compound	space group	case	functional	remark	result
wurtzite zinc oxide	-	(V_Zn + Li_Zn) complex, in its lowest form at each charge	DD-r²SCAN	the pair may not be bound; its two charges lie on unlike sites or axes; not checked against measurements	(−2/−3) thermodynamic transition level above the valence band edge 2.57 eV; pressure derivative of the (-2/-3) level position above the valence-band maximum 6 meV/GPa; shift per unit pressure of the (-2/-3) trap depth measured from the conduction band edge, EC − ET 10 meV/GPa
alpha-arsenic telluride	-	C_i	hybrid DFT (HSE06)	a charge may not be stable; a lower state may be missing; spin-orbit coupling matters here, and is left out; this method missed its lab check	(+4/+2) thermodynamic transition level above the valence band edge 0.19 eV; (+4/+2) thermodynamic transition level below the conduction band edge 0.57 eV; (+2/+1) thermodynamic transition level above the valence band edge 0.24 eV; (+2/+1) thermodynamic transition level below the conduction band edge 0.52 eV
wurtzite beryllium oxide	-	Ni_i	DD-RSH-CAM	a lower state may be missing; less sure for a partly filled d or f shell; the host's gap may be too wide; this method missed its lab check	(+2/+1) thermodynamic transition level above the valence band edge 6.17 eV; (+2/+1) thermodynamic transition level below the conduction band edge 5.50 eV; (+1/0) thermodynamic transition level above the valence band edge 8.11 eV; (+1/0) thermodynamic transition level below the conduction band edge 3.57 eV; (0/−1) thermodynamic transition level above the valence band edge 9.33 eV; (0/−1) thermodynamic transition level below the conduction band edge 2.34 eV
α-quartz SiO2	P3221	interstitial K	DD-RSH-CAM	a lower state may be missing; the host's gap may be too wide; this method missed its lab check	(+1/0) thermodynamic transition level above the valence band edge 10.02 eV; (+1/0) thermodynamic transition level below the conduction band edge 0.90 eV
beta-silicon nitride	-	C_N, in its lowest form at each charge	DFT (r2SCAN)	not checked against measurements	(+1/0) thermodynamic transition level above the valence band edge 0.30 eV; pressure derivative of the (+1/0) level position above the valence-band maximum 15 meV/GPa; shift per unit pressure of the (+1/0) trap depth measured from the conduction band edge, EC − ET -1 meV/GPa
hexagonal lanthanum oxide	P-3m1, No. 164	Ta_i	r²SCAN with HSE06 band edges	a lower state may be missing; spin-orbit coupling matters here, and is left out; less sure for a partly filled d or f shell; r2SCAN misplaces the host's 4f levels; an unsure finite-size correction; the host's gap may be too narrow	(+5/+3) thermodynamic transition level above the valence band edge 3.24 eV; (+5/+3) thermodynamic transition level below the conduction band edge 2.05 eV
hexagonal gallium nitride	-	(H_i + H_i) complex, in its lowest form at each charge	hybrid DFT (HSE06)	the pair may not be bound; not checked against measurements	(+2/0) thermodynamic transition level above the valence band edge 1.83 eV; pressure derivative of the (+2/0) level position above the valence-band maximum -23 meV/GPa; shift per unit pressure of the (+2/0) trap depth measured from the conduction band edge, EC − ET 62 meV/GPa
alpha-alumina	R-3c, No. 167	H_i	DD-RSH-CAM	the host's gap may be too wide; this method missed its lab check	(+1/−1) thermodynamic transition level above the valence band edge 6.85 eV; (+1/−1) thermodynamic transition level below the conduction band edge 3.13 eV
cristobalite-like germanium diselenide	I-42d, No. 122	B_Ge	hybrid DFT (HSE06)	the host's gap may be too narrow; not checked against measurements	(+1/−1) thermodynamic transition level above the valence band edge 0.45 eV; (+1/−1) thermodynamic transition level below the conduction band edge 2.03 eV
β-gallium oxide	C2/m, No. 12	Cr_Ga, on the Ga site with 4 O neighbours at a mean 1.84 Å, net spin 1 μB at charge +2 and 2 μB at charge +1, in a metastable form at charge +1	HISS	this method missed its lab check	(+2/+1) thermodynamic transition level above the valence band edge 1.23 eV; (+2/+1) thermodynamic transition level below the conduction band edge 4.16 eV
ordered Ga0.125Al0.875N	Cm, No. 8	B_i, an ordered alloy	hybrid DFT (HSE06)	a lower state may be missing; the host's gap may be too narrow; this method missed its lab check	(+3/+2) thermodynamic transition level above the valence band edge 2.41 eV; (+3/+2) thermodynamic transition level below the conduction band edge 2.82 eV; (+2/+1) thermodynamic transition level above the valence band edge 2.81 eV; (+2/+1) thermodynamic transition level below the conduction band edge 2.42 eV; (+1/0) thermodynamic transition level above the valence band edge 3.62 eV; (+1/0) thermodynamic transition level below the conduction band edge 1.61 eV
Bi on S's site in free-standing monolayer 1T-SnS2	-	-	dielectric-dependent range-separated hybrid r²SCAN	the same atoms are lower as another defect; such values missed their lab check	(+2/+1) thermodynamic transition level above the valence band edge 0.78 eV; (+2/+1) thermodynamic transition level below the conduction band edge 2.81 eV; absolute (+2/+1) transition level (vacuum level = 0) -7.25 eV
IGZO	P2/m, No. 10	Fe_Ga, with its cations ordered, net spin 4 μB at charge +1 and 5 μB at charge 0	hybrid DFT (HSE06)	-	(+1/0) thermodynamic transition level above the valence band edge 0.64 eV; (+1/0) thermodynamic transition level below the conduction band edge 2.38 eV
beta-molybdenum disilicide	P6222, No. 180	Cr_i	r²SCAN with HSE06 band edges	an unsure finite-size correction; a lower state may be missing; less sure for a partly filled d or f shell; a charge may not be stable; this method missed its lab check	(+2/+1) thermodynamic transition level above the valence band edge 0.07 eV; (+2/+1) thermodynamic transition level below the conduction band edge 0.46 eV; (+1/0) thermodynamic transition level above the valence band edge 0.19 eV; (+1/0) thermodynamic transition level below the conduction band edge 0.35 eV; (0/−1) thermodynamic transition level above the valence band edge 0.29 eV; (0/−1) thermodynamic transition level below the conduction band edge 0.24 eV
single Mo interstitial in amorphous SiO2 containing one OH group for every six Si atoms	-	mean over cells' lowest sites	PBEsol on r²SCAN geometries	not checked against measurements; the glass is a bond-switching model	(+1/0) thermodynamic transition level above the valence band edge 2.74 eV
h-boron nitride	P63/mmc, No. 194	Gd_B	G0W0 from r²SCAN + r²SCAN+rVV10 relaxation energies	may be too deep; the host's gap may be too narrow; not converged with the cell's size; not checked against measurements; 4f levels left out	(0/−1) thermodynamic transition level above the valence band edge 5.63 eV
4H-silicon carbide	-	Na_Si, on the 2a site with 4 C neighbours at a mean 1.88 Å	hybrid DFT (HSE06)	the host's gap may be too narrow	(+1/0) thermodynamic transition level above the valence band edge 0.49 eV; (+1/0) thermodynamic transition level below the conduction band edge 2.65 eV; (0/−1) thermodynamic transition level above the valence band edge 1.45 eV; (0/−1) thermodynamic transition level below the conduction band edge 1.69 eV; (−1/−2) thermodynamic transition level above the valence band edge 1.80 eV; (−1/−2) thermodynamic transition level below the conduction band edge 1.34 eV
diamond cubic Si	Fd-3m	interstitial Ca, net spin 1 μB at charge +1 and 2 μB at charge 0	DD-r²SCAN	the spin is unsure; depends on the cell's size	(+1/0) thermodynamic transition level above the valence band edge 1.06 eV; (+1/0) thermodynamic transition level below the conduction band edge 0.09 eV
Ru adatom on a freestanding 2H-WSe2 monolayer	-	-	rev-vdW-DF2	the same atoms are lower as another defect; such values missed their lab check	(+1/0) thermodynamic transition level above the valence band edge 0.07 eV; (+1/0) thermodynamic transition level below the conduction band edge 1.53 eV; absolute (+1/0) transition level (vacuum level = 0) -5.24 eV; (0/−1) thermodynamic transition level above the valence band edge 1.26 eV; (0/−1) thermodynamic transition level below the conduction band edge 0.33 eV; absolute (0/-1) transition level (vacuum level = 0) -4.05 eV
Ge4Se3S	P-1	C on S's site, an ordered alloy	DD-RSH-CAM	may be too deep; a less sure level	(0/−1) thermodynamic transition level above the valence band edge 0.19 eV; (0/−1) thermodynamic transition level below the conduction band edge 1.24 eV
a vacancy of S beside a vacancy of S across the layer in free-standing monolayer 2H-MoS2	-	-	rev-vdW-DF2	such values missed their lab check	(0/−1) thermodynamic transition level above the valence band edge 1.53 eV; (0/−1) thermodynamic transition level below the conduction band edge 0.19 eV; absolute (0/-1) transition level (vacuum level = 0) -4.63 eV
zincblende gallium arsenide	F-43m, No. 216	Ir_i, net spin 2 μB at charge +1 and 1 μB at charge 0, in a metastable form at charge +1	hybrid DFT (HSE06)	the spin is unsure	(+1/0) thermodynamic transition level above the valence band edge 0.39 eV; (+1/0) thermodynamic transition level below the conduction band edge 0.96 eV
isolated Ga atom dissolved in a-SiOC (9% C, no H)	-	mean over cells' lowest sites	DD-PBE0 on r²SCAN geometries	not checked against measurements; the glass is a bond-switching model; charge or spin leaves the guest in some cells	(+3/+2) thermodynamic transition level above the valence band edge 1.64 eV; (+2/+1) thermodynamic transition level above the valence band edge 1.97 eV
Cl on Se's site in free-standing monolayer 2H-MoSe2	-	-	rev-vdW-DF2	such values missed their lab check	(+1/0) thermodynamic transition level above the valence band edge 1.02 eV; (+1/0) thermodynamic transition level below the conduction band edge 0.48 eV; absolute (+1/0) transition level (vacuum level = 0) -4.52 eV; (0/−1) thermodynamic transition level above the valence band edge 1.70 eV; (0/−1) thermodynamic transition level below the conduction band edge -0.21 eV; absolute (0/-1) transition level (vacuum level = 0) -3.83 eV
Nb on Mo's site in free-standing monolayer MoSi2N4	-	-	dielectric-dependent range-separated hybrid r²SCAN	depends on the cell's size; such values missed their lab check	(+1/0) thermodynamic transition level above the valence band edge 0.13 eV; (+1/0) thermodynamic transition level below the conduction band edge 2.72 eV; absolute (+1/0) transition level (vacuum level = 0) -5.89 eV
t-zirconia	-	Pd_Zr	r²SCAN with HSE06 band edges	less sure for a partly filled d or f shell; the host's gap may be too narrow	(−2/−3) thermodynamic transition level above the valence band edge 3.90 eV; (−2/−3) thermodynamic transition level below the conduction band edge 1.81 eV; (−3/−4) thermodynamic transition level above the valence band edge 4.25 eV; (−3/−4) thermodynamic transition level below the conduction band edge 1.46 eV
interstitial C inside the layer in free-standing monolayer 1T-HfS2	-	-	hybrid DFT (HSE06)	the same atoms are lower as another defect; such values missed their lab check	(+2/0) thermodynamic transition level above the valence band edge 0.81 eV; (+2/0) thermodynamic transition level below the conduction band edge 1.37 eV; absolute (+2/0) transition level (vacuum level = 0) -6.24 eV
wurtzite cadmium sulfide	-	C_i	r²SCAN+rVV10 with HSE06 band edges	a lower state may be missing; a charge may not be stable; an unsure finite-size correction	(+4/+3) thermodynamic transition level above the valence band edge 0.16 eV; (+4/+3) thermodynamic transition level below the conduction band edge 2.07 eV
cubic gallium phosphide	-	vanadium-for-Ga substitution	DD-RSH-CAM	less sure for a partly filled d or f shell; this method missed its lab check	(0/−1) thermodynamic transition level above the valence band edge 1.62 eV; (0/−1) thermodynamic transition level below the conduction band edge 0.70 eV
zincblende Ge0.5Si0.5	-	Re_Si	r²SCAN with HSE06 band edges	spin-orbit coupling matters here, and is left out; less sure for a partly filled d or f shell	(+1/0) thermodynamic transition level above the valence band edge 0.12 eV; (+1/0) thermodynamic transition level below the conduction band edge 0.98 eV; (0/−1) thermodynamic transition level above the valence band edge 0.41 eV; (0/−1) thermodynamic transition level below the conduction band edge 0.68 eV
Sn on O's site in free-standing monolayer SnO	-	-	rev-vdW-DF2	the same atoms are lower as another defect; an unsure charge correction; such values missed their lab check	(+2/+1) thermodynamic transition level above the valence band edge -0.19 eV; (+2/+1) thermodynamic transition level below the conduction band edge 3.24 eV; absolute (+2/+1) transition level (vacuum level = 0) -5.77 eV
monoclinic hafnium oxide	-	V_O, on the O site with 4 Hf neighbours at a mean 2.20 Å, net spin 0 μB at charge 0 and 1 μB at charge -1	HISS	this method missed its lab check	(0/−1) thermodynamic transition level above the valence band edge 6.07 eV; (0/−1) thermodynamic transition level below the conduction band edge 0.51 eV